First-principles data

Calculations on LiNa2AgO2 (C2/c) with PBEsol (remark: doubtful: it includes the strain energy of another functional's geometry) yield a mixing enthalpy with respect to Ibam LiAg3O2 and Ibam LiNa3O2 of -78.38 meV per atom.